| Formula | Space group | System | Functional | Remark | Result |
|---|---|---|---|---|---|
| wurtzite-structure AlN containing 4.17 at.% lithium and 8.33 at.% hafnium relative to total cations | - | no applied stress, one quasirandom Al42Hf4Li2N48 supercell, single-domain homogeneous reversal by way of the h-BN-type structure | HSE06 on r2SCAN+rVV10 geometries | - | calculated energy band gap (at the transition state) 3.50 eV |
| reaction Ti(CH3)Cp2* → Ti(CH3)(Cp)* + (Cp)* on Si-terminated TiSi(210) (axes b < c < a) | - | - | r2SCAN+rVV10//rev-vdW-DF2 | this method puts whole depositions too far uphill | reaction energy E_rxn, non-interacting separate adsorbates -0.80 eV |
| α-cristobalite SiO2(101) slab with 4.9 single Si–OH groups per square nanometer of surface | - | reaction O-Sn(NMe2)3* + H2 → O-SnH(NMe2)2* + HNMe2 (co-reactant's ligand exchange; following O-H* + Sn(NMe2)4 → O-Sn(NMe2)3* + HNMe2; the grafted Sn is bonded to one O of the surface), in-plane supercell area of 1.63 nm² | r2SCAN+rVV10 | - | product bond length r(Sn–H) for the newly formed bond 1.71 angstrom |
| ordered Hf0.5Zr0.5O2 | Pc | defect pair of Ga incorporated on the Hf sublattice and Si incorporated on the Hf sublattice, polar orthorhombic phase, Hf and Zr in alternate (001) planes, charge 0, spin 1/2, about C1 symmetry, nucleus: Si with 6 O at 1.74 to 1.91 Å, part of the defect, 1.74 Å from the atom with the most spin | HSE06 | a lower, rearranged state exists; the isotropic part lacks core polarization | Si-29 contact hyperfine constant 34.0 MHz; silicon-29 dipolar hyperfine coupling constant (A∥ − A_iso)/2 -0.86 MHz |
| [Ag(C2O4)2]³⁻ in aqueous solution | - | roughly T-shaped, singlet, ligand bound by 3 carboxyl O; ligand, in any protonation state: oxalate | B3LYP-D4/C-PCM with no outer waters | - | highest normal-mode frequency (harmonic) 1619 cm^-1 |
| rutile TiO2, clean (110) surface | - | ordered monolayer of the sulfonic acid C10H5F17O3S (R-SO3H → RSO3* + H*, R = 1H,1H,2H,2H-perfluorodecyl, H* on a surface anion), grafting density 2.09 molecules/nm², 2 per simulation cell | optB88-vdW on rev-vdW-DF2 geometries | not checked against measurements; sensitive to the slab's thickness | average reaction energy per adsorbate (uncoated surface and gas as reference, negative = favourable) -3.46 eV |
| t-hafnia | - | Ag incorporated on the Hf sublattice | DD-RSH-CAM | - | r_min(Ag–O), charge state q = -4 2.39 angstrom; magnitude of the Ag displacement from its lattice site for defect charge -4 0.01 angstrom |
| 4H-silicon carbide | - | defect pair of P incorporated on the C sublattice and H at an interstitial site, h configuration on the C sublattice, M(q = +2) = 0 μ_B, M(q = +1) = 1 μ_B, with the q = +2 state metastable | HSE06 | one charge is never the lowest (negative U); the pair isn't bound at some charges; one vibration describes it poorly; from an extrapolated curve; such barriers missed their lab check, and real ones can be far lower | height of the crossing point above the initial-state minimum in the configuration coordinate diagram, electron capture at q = +2 0.01 eV; non-radiative electron-capture barrier by Marcus theory, starting from charge state +2 0.00 eV; nonradiative hole capture barrier in the Marcus approximation, charge state +1 before capture 0.00 eV |
| rhombohedral LAO | R-3c | Sb incorporated on the Al sublattice, total magnetic moment 0 μB for q = +2 and 1 μB for q = +1 | DD-r2SCAN | one charge is never the lowest (negative U) | transition level ε(2+/+) measured from the VBM 5.61 eV; transition level ε(2+/+) measured down from the CBM 0.63 eV |
| silicon substituting for hafnium near the interface of amorphous HfO2 on amorphous InGaZn4O7 | - | d = 1.0 Å from interface 1 into a-HfO2, local coordination 7 × O | r2SCAN | one site in one model; shallow levels aren't counted; includes a wider rearrangement of the stack | stable defect charge from VBM to CBM of amorphous InGaZn4O7 0.00 e |
| wurtzite-structure AlN containing 16.7 at.% zinc and 16.7 at.% hafnium relative to total cations | - | (0001)-oriented film at -3% biaxial strain, single Al32Zn8Hf8N48 special quasirandom structure, lowest unconstrained polarization-switching path found for 48 formula units | PBEsol | not checked against measurements | transition-state energy for polarization switching, relative to the initial polar state 68.6 meV per formula unit |
| aqueous-phase germanium–silicon bond oxidation of GeH(OH)2-SiH3 (a model cluster for SiGe) with H2O2 as the oxidant and F⁻ present | - | 3 extra explicit H2O, preassociated etchant at 1 mol/L, multistep oxidation | ωB97M-V/SMD//B3LYP-D4 | this method missed its lab check | free energy of the pre-reaction complex with respect to the isolated reactants at 25 °C 13.7 kJ mol⁻¹; G(TS1) − G(separated reactants) for Si–F formation at 25 °C 63.6 kJ mol⁻¹; Gibbs energy at 25 °C of intermediate 1 (bond not yet cleaved) with respect to the infinitely separated reactants 9.4 kJ mol⁻¹; free energy of INT2 (bond broken, no replacement group bound) with respect to the isolated reactants at 25 °C 16.9 kJ mol⁻¹; Gibbs energy of the third intermediate relative to the separated reactants, with the bond broken and nothing in its place, 25 °C -4.7 kJ mol⁻¹; Gibbs energy of the fourth intermediate relative to the separated reactants (with the bond broken and nothing in its place, 25 °C) 34.2 kJ/mol |
| molybdenum phosphide | P-6m2 | C bound to the P vacancy | r2SCAN | not checked against measurements | log10 of the vacancy concentration per host atom required to trap 50% of the C at 100 °C -65.1; log10 of the vacancy concentration per host atom required to trap 50% of the C at 400 °C -36.3; log10 of the vacancy concentration per host atom required to trap 50% of the C at 800 °C -22.9 |
| Mo–N(CH3)2 bond scission step Mo((CH3)3CN)2(N(CH3)2)2* → Mo((CH3)3CN)2(N(CH3)2)* + N(CH3)2* on an Mo(110) surface carrying 24.0 B atoms nm⁻² | - | in-plane cell area 1.75 nm² | harmonic transition-state theory on optB88-vdW//rev-vdW-DF2 | the same calculation in rev-vdW-DF2 missed its lab check on clean surfaces' barriers; the search may have missed a lower arrangement of the layer; may be too fast, as any rise to the separated fragments isn't counted | decadic logarithm of the forward rate coefficient in s⁻¹ at 200 °C 9.7; decadic logarithm of the forward rate coefficient in s⁻¹ at 300 °C 10.3; decadic logarithm of the forward rate coefficient in s⁻¹ at 400 °C 10.7 |
| TaN | P-6m2 | Br trapped at a vacancy of Ta, Br next to 6 N and 7 Ta, including the vacancy's formation, Br taken from HBr with release of H2, removed Ta referred to the pure element | PBEsol on rescaled r2SCAN geometries | not checked against measurements | solution energy E_sol excluding zero-point energy 7.89 eV; zero-point-corrected dissolution energy (zero-point term from r²SCAN) 7.90 eV |
| InP | F-43m | Fe on In's site at the coherent twin boundary on (111), a rotation twin, charge 0 | r2SCAN (VASP) | - | magnetic moment of Fe at the site nearest the fault plane 3.60 Bohr magnetons; μ(Fe) far from the fault 3.60 Bohr magnetons |
| diamond-cubic Ge | Fd-3m | Mg on Ge's site, at the measured lattice, charge -1, spin 1/2, about Cs symmetry, nucleus: Mg with 4 Ge at 2.51 to 2.57 Å, part of the defect, 2.57 Å from the atom with the most spin | PBEsol on HSE06 geometries | not fully relaxed; probably depends on the cell's size; sensitive to the k-mesh | magnesium-25 quadrupole coupling constant eQV_zz/h 2.98 MHz; Voronoi spin population of the atom 0.047 electrons |
| indium zinc oxide (amorphous, 5 In per 1 Zn) | - | In atom (bonded to 6 O at 2.10 to 2.49 Å), quenched sample no. 3, free of defects | LAK on r2SCAN geometries | such values missed their lab check, which had only other elements; a learned potential made the glass | C_Q (e²qQ/h) of ¹¹⁵In 319 MHz |
| the transition state of the gas-phase protolysis SiH3N(CH3)2 + CH3C(O)OH → SiH3OC(CH3)(O) + HN(CH3)2 | - | singlet path | ωB97X-D3(BJ) | - | absolute frequency of the imaginary mode 790 cm^-1; total Hirshfeld charge of the reactant 1 fragment 0.19 e |
| the gas-phase reaction CoCp(CO) + Si(OOH)(OSiH3)3 → CoH(OOSi(OSiH3)3)Cp(CO) | - | second reactant: a molecular model of a hydroperoxide; surface modeled: silica | ωB97X-D3(BJ) | - | Hirshfeld partial charge on Co in the reaction product 0.12 e |
| initially bare amorphous InGaZnO4, then modified (added HCl: 7.7 per nm²) | - | recoil ejection of ZnCl from the surface, kick along the outward normal to the group ZnCl as a whole with ligands that it shared with its neighbours, which has 1 Zn-O, 2 Zn-Cl and 1 Cl-Zn bonds to the surface and whose Zn lies 0.91 Å below the highest atom, 1.16 nm² cell at 0 K, one trajectory after a recoil of 5.208 eV, the departing fragment being the kicked atoms with any ligands that hung on them, less any that have broken away | r2SCAN molecular dynamics | may be off, as the trajectory didn't conserve energy well; a learned potential made the glass | restoring force acting on the outgoing fragment, t = 17.8 fs 2.55 eV/Å; restoring force acting on the outgoing fragment, t = 35.8 fs 2.53 eV/Å; restoring force acting on the outgoing fragment, t = 59.8 fs 2.05 eV/Å; restoring force acting on the outgoing fragment, t = 89.8 fs 1.36 eV/Å; restoring force acting on the outgoing fragment, t = 130.3 fs 0.11 eV/Å; restoring force acting on the outgoing fragment, t = 173.8 fs 0.46 eV/Å |
| regular Si–O bond near the m-HfO2(001)/a-SiO2 interface | - | 0.6 Å into the amorphous SiO2 from interface 1, total charge 0, reaction: Si-O + NH3 → Si-NH2 + H-O | r2SCAN | one path at one site in one model; the bonds that change differ from those named; more than one step, with one saddle converged; only H's modes are counted, with one too many at the saddle; not checked against measurements | zero-point energy correction to the forward activation energy, with hydrogen -0.104 eV; ZPE correction to the forward barrier (D) -0.074 eV; zero-point energy correction to the reverse barrier for hydrogen -0.066 eV; ZPVE correction to the reverse reaction barrier with D -0.046 eV; ZPE(final state) − ZPE(initial state), H isotope -0.038 eV; zero-point vibrational energy (ZPVE) correction to the energy of reaction, deuterium case -0.027 eV |
| initially adsorbate-free Cu(100) slab with Cl added at an areal density of 3.9 nm⁻² | - | recoil ejection of Cu from the surface, kick along the outward normal to Cu, 8 Cu-Cu and 1 Cu-Cl bonds to the surface, 1.69 Å below the highest atom, 1.01 nm² cell at 0 K | r2SCAN molecular dynamics | this method missed its lab check on differences between elements' cohesive energies; it probably has to squeeze past another atom | min. recoil energy required for ejection 5.28 eV; minimum recoil energy for ejection over the removal energy at frozen geometry 1.20 |
| OH* on NiSi2(111) (Si-terminated) with 10.4 O per nm² pre-adsorbed | - | in-plane cell area 1.15 nm² | rev-vdW-DF2 | this method missed its lab check on clean surfaces; the surface itself rearranges; the layer rearranges into a lower form than its reference; may include a further rebuilding of the surface | ΔEf [H2O(g)/H2(g) reference] -1.27 eV; coverage-induced change in adsorption energy from the clean surface (positive if weaker) -0.13 eV |
| a-Al2O3/a-InGaZn4O7 stack | - | Zn atom (bonded to 4 O at 1.89 to 2.21 Å; 2.1 Å from the defect's centre; 0.3 Å into the amorphous InGaZn4O7 from the interface) at an O vacancy (charge +2; 0.1 Å into the amorphous Al2O3 from the interface) in a stack | HSE06 ΔSCF | atoms' shifts narrowly missed their lab check; one small model of the interface; includes a wider rearrangement of the stack | Zn 2p core-level shift relative to the same atom in the defect-free structure 1.37 eV |
| otherwise adsorbate-free GaN(11-20) surface | - | reaction N2H4(g) + C2H5* → N2H3* + C2H6(g) (exchange with a surface group; the molecule's H atom bonds to the surface group's C atom, and the rest of the molecule stays on the surface) at a surface Ga atom, neighbouring N site occupied by H, cell area 1.14 nm² | transition-state theory on HSE06-D3(BJ)//r2SCAN+rVV10 | not checked against measurements | log k (base 10, s⁻¹) referenced to the adsorbed state, T = 700 °C 4.8; log k (base 10, s⁻¹) referenced to the adsorbed state, T = 900 °C 6.3; log k (base 10, s⁻¹) referenced to the adsorbed state, T = 1100 °C 7.3 |
| amorphous In-Ga-Zn-O (In:Ga:Zn = 3:1:1) | - | O atom (neighbours Ga at 1.90 Å (which has 4 O), In at 2.09 Å (5 O), In at 2.22 Å (6 O), In at 2.43 Å (6 O); 2.0 Å from the defect) at an O vacancy (charge +2; the missing O was bonded to 2 In and 1 Ga; nearest metals Ga at 1.7 Å, In at 2.1 Å, In at 2.3 Å, In at 3.2 Å and Ga at 3.3 Å), 1 eV broadening applied, energy calibrant: measured ZnO peak | r2SCAN with half a core hole | not checked against measurements; a learned potential made the glass | maximum cross-section σ_max of the 1st of 2 O K-edge absorption peaks 1.25 Mb; X-ray absorption cross-section σ at the 2nd of 2 O K-edge peaks 1.04 Mb |
| Si-doped BP (F-43m, 3.12% of B sites substituted, 1.3×10²¹ cm⁻³) | - | periodic neutral impurities, r2SCAN lattice of the undoped host, spin-orbit coupling neglected | TASK on r2SCAN geometries | not checked against measurements | root-mean-square matrix element for electron scattering by dopants, multiplied by the cell volume, at wavevector transfer 0.69 Å⁻¹ and 0.04 eV from the band edge 10 eV Å³ |
| Hf0.5Zr0.5O2 (polar orthorhombic Pca2₁) doped with Sr on 3.12% of the cation sublattice and charge-balanced by vacancies on 1.56% of O sites | - | (111) film with εxx = εyy = +1% in the film plane, one Zr16Hf15SrO63 SQS supercell, homogeneous reversal, former spacer layers carrying the polarization afterwards and former polar layers acting as spacers | LDA | not checked against measurements | transition-state energy for polarization switching, relative to the initial polar state 49.0 meV per formula unit; E_reversed − E_initial (dopants fixed in place) 17.3 meV per formula unit; ½ΔP on switching, c-axis component 50.2 μC cm⁻² |
| W(110) covered by half a monolayer of O in 3-fold hollow sites with (2×1) periodicity | - | band of the symmetric N-C stretch of CH3 bonded to N (one mode per cell) at the reacting site after the step SiMe3(NMe2) → SiMe3* + NMe2*, in-plane cell area of 1.1 nm² | PBEsol | such values missed their lab check in r2SCAN+rVV10; the product may have lower forms | harmonic wavenumber 917 cm^-1 |
| Al7BN8 | Cm | Li incorporated on the Al sublattice, atomically ordered alloy, substitution at the 4b Wyckoff site, 4 neighbouring N atoms, average site–N distance 1.90 Å | HSE06 | the host's gap may be too narrow | transition level ε(2+/+) measured from the VBM 0.82 eV; transition level ε(2+/+) measured down from the CBM 4.23 eV |
| iridium monosilicide | Pnma | Cl bound to the Ir vacancy, 4 Si and 1 Ir around Cl, counting Ir vacancy formation relative to pure Ir, Cl supplied by HCl with loss of H2 | r2SCAN+rVV10 on rescaled r2SCAN geometries | not checked against measurements | solution energy E_sol excluding zero-point energy 4.14 eV; zero-point-corrected dissolution energy (zero-point term from r²SCAN) 4.15 eV |